Calculations on water-induced Si–O bond scission in aqueous Si(OSiH3)F2-OSiH3 (a molecular model of SiO2) (alt. to lowest path found, associative mechanism, pure H₂O, 6 additional explicit H₂O) with LC-ωPBE-D3(BJ)/SMD//B3LYP-D4 (remark: this method missed its lab check) yield a Gibbs free energy of activation ΔG‡ at 25 °C for the greatest climb from the reactants or any previously reached minimum of 46.2 kJ mol⁻¹.
Calculations on the aqueous cleavage of the Si-O bond of Si(OH)3-OC(O)CH3 (a cluster model of deposited SiO2) by HF with H3O⁺ (explicit solvation by 3 extra waters, 1 molar etchant in preassociated form, associative channel) with ωB97M-V/C-PCM//B3LYP-D4 (remark: this method missed its lab check) yield a Gibbs free energy of activation ΔG‡ at 25 °C for the greatest climb from the reactants or any previously reached minimum of 51.9 kJ mol⁻¹ and a log₁₀(k_TST/s⁻¹) per bond (25 °C, [preassociated etchant] = 1 M) of 3.7.
With PBE0-D3(BJ)/SMD//B3LYP-D4, we obtain for the aqueous cleavage of the Ge-O bond of Ge(GeH3)3-OGeH3 (a cluster model of germanium's native oxide) by H2O2 (keeping its O-O bond) (3 additional explicit water molecules, 1 M etchant, direct pathway without adduct formation) (remark: this method missed its lab check; rough, as its top isn't a saddle) a Gibbs free energy of activation ΔG‡ at 25 °C for the greatest climb from the reactants or any previously reached minimum of 109.0 kJ mol⁻¹ and a base-10 logarithm of the per-bond Eyring rate in s⁻¹ at 25 °C and an etchant concentration of 1 mol L⁻¹ of -6.3.
Calculations on the aqueous cleavage of the Si-O bond of Si(OSiH3)(OH)2-OH (a cluster model of SiO2) by HF with H3PO4 (3 further explicit waters, etchant at 1 mol/L, its parts already together, associative path) with PBE0-D3(BJ)/SMD//B3LYP-D4 (remark: this method missed its lab check) yield a Gibbs free energy of activation ΔG‡ at 25 °C for the greatest climb from the reactants or any previously reached minimum of 54.5 kJ mol⁻¹ and a log₁₀(k_TST/s⁻¹) per bond (25 °C, [preassociated etchant] = 1 M) of 3.2.
With ωB97M-V/SMD//B3LYP-D4, we obtain for the Si(GeH3)(SiH3)(OH)-GeH3 + HO2⁻ reaction in aqueous solution (Si–Ge bond oxidation, SiGe cluster model) (explicit solvation by 3 extra waters, 1 molar etchant, oxidation in more than one elementary step) (remark: this method missed its lab check; ωB97M-V's barriers for Ge and SiGe are far above those from measured etch rates) a Gibbs free energy of activation ΔG‡ at 25 °C for the greatest climb from the reactants or any previously reached minimum of 32.1 kJ mol⁻¹, a base-10 logarithm of the per-bond Eyring rate in s⁻¹ at 25 °C and an etchant concentration of 1 mol L⁻¹ of 7.2 and a log k_2 (Eyring, per bond, k_2 in M⁻¹ s⁻¹, 25 °C, infinite dilution) of 9.6.
With r2SCAN-D4/SMD//B3LYP-D4, we obtain for the aqueous cleavage of the Si-Si bond of Si(OH)-Si at a corner of a ten-atom cage cut from silicon and capped with H, as on a (111) face (a cluster model of silicon) by HF with H3O⁺ (with 3 extra waters treated explicitly, 1 mol L⁻¹ preassembled etchant, via an associative path other than the lowest path identified) (remark: this method missed its lab check) a Gibbs free energy of activation ΔG‡ at 25 °C for the greatest climb from the reactants or any previously reached minimum of 111.3 kJ mol⁻¹.
Calculations on the aqueous cleavage of the Ge-O bond of GeF3-OSi(OH)3 (a cluster model of a silicate of Ge) by H2O2 (keeping its O-O bond) (3 further explicit waters, etchant at 1 mol/L, associative path) with LC-ωPBE-D3(BJ)/SMD//B3LYP-D4 (remark: this method missed its lab check; counts from a minimum that may not be reached) yield a Gibbs free energy barrier at 25 °C (largest rise from the reactants or any preceding minimum, including off-path minima) of 47.6 kJ mol⁻¹ and a base-10 logarithm of the per-bond Eyring rate in s⁻¹ at 25 °C and an etchant concentration of 1 mol L⁻¹ of 4.5.
Calculations on aqueous-phase Si–C scission by F⁻ in the SiF3-CH2CH2SiH3 cluster model of SiC or SiCO (3 additional explicit H₂O, etchant at 1 mol L⁻¹, associative reaction path) with ωB97M-V/SMD//B3LYP-D4 (remark: this method missed its lab check) yield a Gibbs free energy barrier at 25 °C (largest rise from the reactants or any preceding minimum, including off-path minima) of 123.7 kJ mol⁻¹, a base-10 logarithm of the per-bond Eyring rate in s⁻¹ at 25 °C and an etchant concentration of 1 mol L⁻¹ of -8.9 and a log k_2 (Eyring, per bond, k_2 in M⁻¹ s⁻¹, 25 °C, infinite dilution) of -8.2.
Calculations on H3PO4-mediated Si–N bond breaking with H3O⁺ participation in the Si(NHSiH3)(NH2)2-NH2 cluster model of SiN_x in aqueous media (explicit solvation by 3 extra waters, 1 molar etchant in preassociated form, associative channel) with ωB97M-V/SMD//B3LYP-D4 (remark: this method missed its lab check; ωB97M-V's Si-N barriers are far below those from measured etch rates) yield a Gibbs free energy barrier at 25 °C (largest rise from the reactants or any preceding minimum, including off-path minima) of 33.4 kJ mol⁻¹ and a log₁₀(k_TST/s⁻¹) per bond (25 °C, [preassociated etchant] = 1 M) of 6.9.
With ωB97M-V/SMD//B3LYP-D4, we obtain for the reaction in which H2O2 in water oxidizes the germanium–silicon bond of the SiGe model cluster GeH2(SiH3)-SiH3 (explicit solvation by 4 extra waters, 1 molar etchant, oxidation in more than one elementary step) (remark: this method missed its lab check; ωB97M-V's barriers for Ge and SiGe are far above those from measured etch rates) a Gibbs free energy of activation ΔG‡ at 25 °C for the greatest climb from the reactants or any previously reached minimum of 120.1 kJ mol⁻¹, a base-10 logarithm of the per-bond Eyring rate in s⁻¹ at 25 °C and an etchant concentration of 1 mol L⁻¹ of -8.2 and a log k_2 (Eyring, per bond, k_2 in M⁻¹ s⁻¹, 25 °C, infinite dilution) of -8.2.
With r2SCAN-D4/SMD//B3LYP-D4, we obtain for the Ge(OH)F2-GeH3 + HF reaction in water (Ge-Ge cleavage, Ge cluster model) (1 M etchant, 3 more waters treated explicitly, associative channel, distinct from the lowest-lying path found) (remark: this method missed its lab check; ωB97M-V's barriers for Ge and SiGe are far above those from measured etch rates) a Gibbs free energy of activation ΔG‡ at 25 °C for the greatest climb from the reactants or any previously reached minimum of 177.6 kJ mol⁻¹.
With ωB97M-V/C-PCM//B3LYP-D4, we obtain for the aqueous cleavage of the Si-O bond of Si(OH)3-OPO(OH)2 (a cluster model of phosphosilicate glass) by two HF (explicit solvation by 3 extra waters, 1 molar etchant in preassociated form, associative channel) (remark: this method missed its lab check) a Gibbs free energy of activation ΔG‡ at 25 °C for the greatest climb from the reactants or any previously reached minimum of 37.2 kJ mol⁻¹ and a log₁₀(k_TST/s⁻¹) per bond (25 °C, [preassociated etchant] = 1 M) of 6.3.
With r2SCAN-D4/SMD//B3LYP-D4, we obtain for H3PO4 attack on the Hf-O bond of the cluster Hf(OH)3-OZr(OH)3 representing doped or mixed HfO2, aqueous phase (plus 3 explicit H2O, etchant conc. 1 M, route beginning with attachment of the incoming group to the metal) (remark: this method missed its lab check; the metal has fewer neighbors than in many solids, so may react far more easily than its film; the metal may hold too few waters; ωB97M-V's barriers on metals are below measured ones; forms with a further bridge, which can be much lower, were left out) a Gibbs free energy barrier at 25 °C (largest rise from the reactants or any preceding minimum, including off-path minima) of 55.0 kJ mol⁻¹ and a base-10 logarithm of the per-bond Eyring rate in s⁻¹ at 25 °C and an etchant concentration of 1 mol L⁻¹ of 3.2.
Calculations on the aqueous YCl2(H2O)-OY(OH)2(H2O) + H2O2 reaction (Y–O cleaved, etchant O–O bond preserved, Y2O3 cluster model) (plus 3 explicit H2O, etchant conc. 1 M, route beginning with attachment of the incoming group to the metal) with ωB97M-V/SMD//B3LYP-D4 (remark: this method missed its lab check; the metal has fewer neighbors than in many solids, so may react far more easily than its film; the metal may hold too few waters; ωB97M-V's barriers on metals are below measured ones; forms with a further bridge, which can be much lower, were left out) yield a Gibbs free energy of activation ΔG‡ at 25 °C for the greatest climb from the reactants or any previously reached minimum of 49.8 kJ mol⁻¹ and a base-10 logarithm of the per-bond Eyring rate in s⁻¹ at 25 °C and an etchant concentration of 1 mol L⁻¹ of 4.1.
With ωB97M-V/C-PCM//B3LYP-D4, we obtain for aqueous scission of the Si-Si bond in Si(OH)F-Si by HF together with H3O⁺ on the edge of a 10-atom silicon cage terminated with H, a cluster model of Si (100) (explicit solvation by 3 extra waters, 1 molar etchant in preassociated form, associative channel) (remark: this method missed its lab check) a Gibbs free energy of activation ΔG‡ at 25 °C for the greatest climb from the reactants or any previously reached minimum of 104.3 kJ mol⁻¹ and a log₁₀(k_TST/s⁻¹) per bond (25 °C, [preassociated etchant] = 1 M) of -5.5.
Calculations on the aqueous-phase reaction of HF2⁻ with SiH(SiH3)2-SiH3 (Si cluster model) that breaks the Si-Si bond (4 additional explicit H₂O, etchant at 1 mol L⁻¹, associative reaction path) with PBE0-D3(BJ)/SMD//B3LYP-D4 (remark: this method missed its lab check) yield a Gibbs free energy of activation ΔG‡ at 25 °C for the greatest climb from the reactants or any previously reached minimum of 129.0 kJ mol⁻¹ and a base-10 logarithm of the per-bond Eyring rate in s⁻¹ at 25 °C and an etchant concentration of 1 mol L⁻¹ of -9.8.
Calculations on the aqueous cleavage of the Si-H bond of SiH2(CH3)-H (a cluster model of hydrogen-rich SiC or SiCO) by F⁻ (1 M etchant, 3 more waters treated explicitly, associative channel, distinct from the lowest-lying path found) with r2SCAN-D4/SMD//B3LYP-D4 (remark: this method missed its lab check; rough, as a constrained structure stands in for a saddle) yield a Gibbs free energy of activation ΔG‡ at 25 °C for the greatest climb from the reactants or any previously reached minimum of 97.3 kJ mol⁻¹.
Calculations on the wet-etch reaction in which liquid water breaks the Si-Si bond of silicon modeled as a SiH2(SiH3)-SiH3 cluster (neat H₂O, direct path not via an adduct, 2 added explicit H₂O) with DLPNO-CCSD(T)/CBS//B3LYP-D4 plus ωB97M-V/SMD solvation (remark: this method missed its lab check) yield a Gibbs free energy of activation ΔG‡ at 25 °C for the greatest climb from the reactants or any previously reached minimum of 168.1 kJ mol⁻¹ and a per-bond log10 TST rate (rate in s⁻¹) in water alone at T = 25 °C of -16.7.
Calculations on the aqueous cleavage of the Si-O bond of Si(OH)-O at a bridgehead of the cage Si(OSiH2O)3SiH (a cluster model of SiO2) by water (helped by H3PO4) (3 additional explicit H₂O, etchant at 1 mol L⁻¹, associative reaction path) with LC-ωPBE-D3(BJ)/SMD//B3LYP-D4 (remark: this method missed its lab check) yield a Gibbs free energy of activation ΔG‡ at 25 °C for the greatest climb from the reactants or any previously reached minimum of 83.2 kJ mol⁻¹ and a base-10 logarithm of the per-bond Eyring rate in s⁻¹ at 25 °C and an etchant concentration of 1 mol L⁻¹ of -1.8.
Calculations on the aqueous cleavage of the Si-N bond of Si(OH)3-NH2 (a cluster model of silicon nitride) by HF2⁻ (1 further explicit water, etchant at 1 mol/L, associative path) with PBE0-D3(BJ)/SMD//B3LYP-D4 (remark: this method missed its lab check; with so few waters the barrier may be far off; ωB97M-V's Si-N barriers are far below those from measured etch rates) yield a Gibbs free energy of activation ΔG‡ at 25 °C for the greatest climb from the reactants or any previously reached minimum of 53.2 kJ mol⁻¹ and a base-10 logarithm of the per-bond Eyring rate in s⁻¹ at 25 °C and an etchant concentration of 1 mol L⁻¹ of 3.5.
Calculations on the aqueous cleavage of the Si-O bond of Si(CH=CH2)(CH3)2-OSiH3 (a cluster model of a silylated oxide or low-k film) by HF (3 additional explicit H₂O, etchant at 1 mol L⁻¹, associative reaction path) with ωB97M-V/C-PCM//B3LYP-D4 (remark: this method missed its lab check) yield a Gibbs free energy of activation ΔG‡ at 25 °C for the greatest climb from the reactants or any previously reached minimum of 113.5 kJ mol⁻¹ and a base-10 logarithm of the per-bond Eyring rate in s⁻¹ at 25 °C and an etchant concentration of 1 mol L⁻¹ of -7.1.
Calculations on the aqueous cleavage of the Ge-O bond of Ge(OH)3-OSiH3 (a cluster model of SiGe's oxide) by H3PO4 (1 further explicit water, etchant at 1 mol/L, an alternative to the lowest path found, associative path) with PBE0-D3(BJ)/SMD//B3LYP-D4 (remark: this method missed its lab check) yield a Gibbs free energy of activation ΔG‡ at 25 °C for the greatest climb from the reactants or any previously reached minimum of 42.4 kJ mol⁻¹.
Calculations on the aqueous oxidation of the Ge-H bond of GeH2(GeH3)-H (a cluster model of germanium) by peracetic acid with HF (3 additional explicit water molecules, 1 M preassociated etchant, single-step oxidation) with PBE0-D3(BJ)/SMD//B3LYP-D4 (remark: this method missed its lab check; B3LYP-D4 and ωB97M-V disagree, so the saddle may be misplaced; ωB97M-V's barriers for Ge and SiGe are far above those from measured etch rates) yield a Gibbs free energy of activation ΔG‡ at 25 °C for the greatest climb from the reactants or any previously reached minimum of 100.4 kJ mol⁻¹ and a log₁₀(k_TST/s⁻¹) per bond (25 °C, [preassociated etchant] = 1 M) of -4.8.
With ωB97M-V/C-PCM//B3LYP-D4, we obtain for the aqueous oxidation of the Si-Si bond of SiH(OSiH3)2-SiH3 (a cluster model of silicon's native oxide) by peracetic acid with HF (multi-step oxidation pathway, 3 extra explicit waters, 1 mol L⁻¹ pre-associated etchant) (remark: this method missed its lab check) a Gibbs free energy of activation ΔG‡ at 25 °C for the greatest climb from the reactants or any previously reached minimum of 101.7 kJ mol⁻¹ and a log₁₀(k_TST/s⁻¹) per bond (25 °C, [preassociated etchant] = 1 M) of -5.0.
Calculations on hydrolysis of Si(GeH3)3–OH (a cluster mimicking SiGe) at the Si–O bond promoted by H3PO4(aq) (3 additional explicit H₂O, etchant at 1 mol L⁻¹, alternative pathway (direct, no adduct) rather than the lowest found) with LC-ωPBE-D3(BJ)/SMD//B3LYP-D4 (remark: this method missed its lab check) yield a Gibbs free energy of activation ΔG‡ at 25 °C for the greatest climb from the reactants or any previously reached minimum of 79.6 kJ mol⁻¹.
With ωB97M-V/C-PCM//B3LYP-D4, we obtain for aqueous acid attack by H3O⁺ on cluster-modeled SiGe (GeH2(OH)-SiH3) with hydrolytic Ge-Si bond rupture (3 additional explicit water molecules, 1 M etchant, direct pathway without adduct formation) (remark: this method missed its lab check; probably too high, as the hydronium must stay beside the bond; ωB97M-V's barriers for Ge and SiGe are far above those from measured etch rates) a Gibbs free energy of activation ΔG‡ at 25 °C for the greatest climb from the reactants or any previously reached minimum of 213.0 kJ mol⁻¹ and a base-10 logarithm of the per-bond Eyring rate in s⁻¹ at 25 °C and an etchant concentration of 1 mol L⁻¹ of -24.5.
Calculations on aqueous-phase Si–C bond cleavage by H2O in a Si(CH3)(OH)2-CH3 cluster model of low-k organosilicate glass (neat H₂O, 3 added explicit H₂O, direct route other than the lowest-lying one located, no intermediate adduct) with PBE0-D3(BJ)/SMD//B3LYP-D4 (remark: this method missed its lab check) yield a Gibbs free energy of activation ΔG‡ at 25 °C for the greatest climb from the reactants or any previously reached minimum of 209.5 kJ mol⁻¹.
With ωB97M-V/SMD//B3LYP-D4, we obtain for the aqueous cleavage of the Si-N bond of SiF3-NHSiF3 (a cluster model of silicon nitride) by HF with H3O⁺ (3 further explicit waters, etchant at 1 mol/L, its parts already together, associative path) (remark: this method missed its lab check; rough, as its top isn't a saddle; ωB97M-V's Si-N barriers are far below those from measured etch rates) a Gibbs free energy of activation ΔG‡ at 25 °C for the greatest climb from the reactants or any previously reached minimum of 28.8 kJ mol⁻¹ and a log₁₀(k_TST/s⁻¹) per bond (25 °C, [preassociated etchant] = 1 M) of 7.7.
Calculations on the reaction of Si(OH)F2-OH with HF in water that breaks the Si-O bond (1 M etchant, 3 more waters treated explicitly, associative channel, distinct from the lowest-lying path found) with LC-ωPBE-D3(BJ)/SMD//B3LYP-D4 (remark: this method missed its lab check; the vibrations don't confirm a saddle) yield a Gibbs free energy of activation ΔG‡ at 25 °C for the greatest climb from the reactants or any previously reached minimum of 42.4 kJ mol⁻¹.
With ωB97M-V/SMD//B3LYP-D4, we obtain for the reaction in which H2O2 in water oxidizes the germanium–sulfur bond of the GeS2 model cluster GeH2(OH)-SGeH3 (3 further explicit waters, etchant at 1 mol/L, a second alternative to the lowest path found, multistep oxidation) (remark: this method missed its lab check; rough, as a constrained structure stands in for a saddle; probably too high, as this functional overestimates saddles with a long O-O bond) a Gibbs free energy of activation ΔG‡ at 25 °C for the greatest climb from the reactants or any previously reached minimum of 161.7 kJ mol⁻¹.
Calculations on the wet-etch step in which aqueous OH⁻ cleaves Si(OH)3-F at the Si-F bond (6 additional explicit H₂O, etchant at 1 mol L⁻¹, associative reaction path) with ωB97M-V/C-PCM//B3LYP-D4 (remark: this method missed its lab check) yield a Gibbs free energy of activation ΔG‡ at 25 °C for the greatest climb from the reactants or any previously reached minimum of 53.6 kJ mol⁻¹ and a base-10 logarithm of the per-bond Eyring rate in s⁻¹ at 25 °C and an etchant concentration of 1 mol L⁻¹ of 3.4.
With ωB97M-V/C-PCM//B3LYP-D4, we obtain for Si–O scission (cluster: Si(CH3)2(OH)-OSiH3, model for: low-k OSG, etchant: aq. H2PO4⁻) (3 additional explicit H₂O, etchant at 1 mol L⁻¹, alternative pathway (direct, no adduct) rather than the lowest found) (remark: this method missed its lab check) a Gibbs free energy of activation ΔG‡ at 25 °C for the greatest climb from the reactants or any previously reached minimum of 91.5 kJ mol⁻¹.